Calculated properties

rev-vdW-DF2 gives SiCl₂ adsorbate on the silicon-terminated (111) face of TiSi₂ in the C54 structure an adsorption zero-point energy difference, adsorbed minus free state of 0.04 eV, a Bader charge on the adsorbate (net) of -0.30 e, a ΔWF on adsorption, 1.36 nm² per adsorbate of 0.24 eV and a highest harmonic wavenumber of the adsorbate of 487 1/cm.

rev-vdW-DF2 predicts that cyclo[CH2CH2CH2CH2CHCH] adsorbed on Ru/Si-terminated CsCl-type RuSi(110) has an adsorption zero-point energy difference, adsorbed minus free state of 0.01 eV, a Bader charge on the adsorbate (net) of -0.06 e, a ΔWF on adsorption, 0.97 nm² per adsorbate of -0.88 eV and a highest harmonic wavenumber of the adsorbate of 3030 1/cm.